Calculated properties

DFT-r2SCAN gives an O atom (bonded to 1 In, 1 Ga and 1 Zn at 1.83 to 2.18 Å) in non-crystalline InGaZnO4 (non-defective cell, melt-quench realization 2) (remark: such values missed their lab check; a learned potential made the glass) a quadrupole coupling C_Q of ¹⁷O of 3.85 MHz and a field-gradient asymmetry η of 0.87.